Calculated properties

Task: estimate the r2SCAN+rVV10 result for an isolated slab with 6 metal-atom layers built from bulk ferroelectric Pca21 HfO2 in the (111) orientation (polar axis c, 1 OH⁻ on the positive face and 1 H⁺ on the negative face, with 2 Al for Hf and 1 O vacancy per 45 Å² cell, dopants in the outermost cation layer at the negative face) (remark: not checked against measurements; includes a lasting rearrangement of the host).
Answer: avg. effective CN of Al 4.0, mean aluminum bond length ⟨d⟩ 1.790 Å, mean Al Bader charge 2.48 e, d_min(Al–Al) 2.97 Å, separation of the closest Al–V_O pair 2.58 Å and average change in bond vectors far from the dopants 0.00 Å